Simulation summary

Q: What does transition-state theory on r2SCAN+rVV10 give for a single S adatom on the Re(0001) surface (remark: this method missed its lab check on barriers)?
A: The rate per path of hopping in the easiest direction (25 °C) is 10000 s⁻¹, the rate per path of hopping in the easiest direction (100 °C) is 590000 s⁻¹, the rate per path of hopping in the easiest direction (250 °C) is 6e+07 s⁻¹ and the rate per path of hopping in the easiest direction (400 °C) is 7.8e+08 s⁻¹.

Q: What does transition-state theory on r2SCAN+rVV10 give for a single Cu adatom on the Al(111) surface alloy with 25 at.% Pd in the outermost layer (remark: not checked against measurements; the adatom is metastable, as it's lower once it enters or rearranges the surface; the adatom is partly embedded, or the surface buckles under it; probably depends on the cell's size; the added element's arrangement is assumed)?
A: The rate per path of hopping in the easiest direction (25 °C) is 31000 s⁻¹, the rate per path of hopping in the easiest direction (100 °C) is 1.4e+06 s⁻¹, the rate per path of hopping in the easiest direction (250 °C) is 1e+08 s⁻¹ and the rate per path of hopping in the easiest direction (400 °C) is 1.1e+09 s⁻¹.

Task: estimate the transition-state theory on RPBE result for a single S adatom on the Mo(211) surface (remark: the same calculation in r2SCAN+rVV10 missed its lab check on barriers; the prefactor is assumed, and may be tenfold off).
Answer: rate per path of hopping in the easiest direction (25 °C) 7.4e+08 s⁻¹, rate per path of hopping in the easiest direction (100 °C) 5.7e+09 s⁻¹, rate per path of hopping in the easiest direction (250 °C) 6.3e+10 s⁻¹ and rate per path of hopping in the easiest direction (400 °C) 2.6e+11 s⁻¹

Q: What does transition-state theory on r2SCAN+rVV10 give for a single Ge adatom on bare WC(0001), ending in W (remark: this method missed its lab check on barriers)?
A: The rate per path of hopping in the easiest direction (25 °C) is 1.6e+07 s⁻¹, the rate per path of hopping in the easiest direction (100 °C) is 1.7e+08 s⁻¹, the rate per path of hopping in the easiest direction (250 °C) is 2.7e+09 s⁻¹ and the rate per path of hopping in the easiest direction (400 °C) is 1.2e+10 s⁻¹.

Task: estimate the transition-state theory on r2SCAN+rVV10 result for an adsorbed Co monomer on Ag(111) stretched biaxially by 3% (remark: not checked against measurements; only a scale, as the barrier is under 3 kT).
Answer: rate per path of hopping in the easiest direction (25 °C) 3.5e+11 s⁻¹, rate per path of hopping in the easiest direction (100 °C) 5.1e+11 s⁻¹, rate per path of hopping in the easiest direction (250 °C) 7.8e+11 s⁻¹ and rate per path of hopping in the easiest direction (400 °C) 9.9e+11 s⁻¹

Task: estimate the transition-state theory on PBEsol result for a single Y adatom on the Rh(111) surface (remark: the same calculation in r2SCAN+rVV10 missed its lab check on barriers).
Answer: rate per path of hopping in the easiest direction (25 °C) 1.4e+09 s⁻¹, rate per path of hopping in the easiest direction (100 °C) 6e+09 s⁻¹, rate per path of hopping in the easiest direction (250 °C) 3.1e+10 s⁻¹ and rate per path of hopping in the easiest direction (400 °C) 7.5e+10 s⁻¹

Task: estimate the transition-state theory on r2SCAN+rVV10 with PBEsol's prefactor result for a single N adatom on Ir(110) (remark: this method missed its lab check on barriers; the program warned about an electronic state; the slab's magnetism may be an artefact).
Answer: rate per path of hopping in the easiest direction (25 °C) 8.3e-06 s⁻¹, rate per path of hopping in the easiest direction (100 °C) 0.040 s⁻¹, rate per path of hopping in the easiest direction (250 °C) 630 s⁻¹ and rate per path of hopping in the easiest direction (400 °C) 130000 s⁻¹

Task: estimate the transition-state theory on PBEsol with r2SCAN+rVV10's prefactor result for an adsorbed Ag monomer on clean ZrO2(-111) (monoclinic phase) (remark: the same calculation in r2SCAN+rVV10 missed its lab check on barriers).
Answer: rate per path of hopping in the easiest direction (25 °C) 9.4e+07 s⁻¹, rate per path of hopping in the easiest direction (100 °C) 7.7e+08 s⁻¹, rate per path of hopping in the easiest direction (250 °C) 8.4e+09 s⁻¹ and rate per path of hopping in the easiest direction (400 °C) 3.2e+10 s⁻¹